Simulation summary

Task: estimate the r²SCAN result for C in the Σ = 5 (310) symmetric tilt boundary of fcc Rh, tilt axis [001] (interstitial solute, areal density 1.09 nm⁻²).
Answer: smallest distance between an carbon atom and any rhodium atom 1.95 Å, Q_Bader of solute C -0.52 e and change in grain boundary normal expansion with respect to the clean boundary 0.07 Å